{"compound": "tetragonal EuAu₂Ge₂", "space_group": "I4/mmm, #139", "method": "r2SCAN", "sizes of spin moments (with spin-orbit coupling, Eu) [μB]": 6.78}
{"compound": "CsLiCu2Cl4", "space_group": "I222", "method": "r²SCAN+rVV10 shifted to the HSE06 gap", "refractive index at 589 nm (along a)": 1.74, "refractive index at 589 nm (along b)": 1.72, "refractive index at 589 nm (along c)": 1.75}
{"compound": "monoclinic Yb₂CoFeO₆", "space_group": "C2/m, #12", "method": "r²SCAN+U", "electrons per atom (filled shells, Yb 5d)": 1.1, "band centre from the valence band top (filled shells, Yb 5d) [eV]": -3.63, "electrons per atom (filled shells, Yb 4f)": 13.1, "band centre from the valence band top (filled shells, Yb 4f) [eV]": -1.96, "electrons per atom (filled shells, Co 3d)": 7.1, "band centre from the valence band top (filled shells, Co 3d) [eV]": -2.42}
{"compound": "monoclinic Sr₂CaLaTe₄", "space_group": "P2/m, #10", "method": "r²SCAN+rVV10", "elastic constant (C11) [GPa]": 74.9, "elastic constant (C12) [GPa]": 22.3, "elastic constant (C13) [GPa]": 31.8, "elastic constant (C22) [GPa]": 75.8, "elastic constant (C23) [GPa]": 32.9, "elastic constant (C33) [GPa]": 65.4}
{"compound": "orthorhombic Hf₂NiSi₃", "space_group": "Fmmm, #69", "method": "r2SCAN", "resistivity times mean free path along worst axis [×10⁻¹⁶ Ω m²]": 48.8}
{"compound": "orthorhombic ordered SnTe₀.₅Se₁.₅", "space_group": "Pmn2₁, #31", "method": "r²SCAN+rVV10", "colour CIELAB (L*)": 67, "colour CIELAB (a*)": 1, "colour CIELAB (b*)": 6, "colour CIELAB (C*)": 6}
{"compound": "rhombohedral Sc₄CoRh₂In", "space_group": "R3̄m, #166", "method": "r2SCAN", "energy of formation [eV per atom]": -0.7}
{"compound": "orthorhombic YCu₁₀Zn₂", "space_group": "Fmmm, #69", "method": "r2SCAN", "energy of formation [eV per atom]": -0.1}